First-principles data

| Compound | Space group | Method | Elastic Debye temperature [K] |
|---|---|---|---|
| In4AlP3Sb2 | Imm2 | MACE-MPA-0 (machine-learned potential) | 242.7 |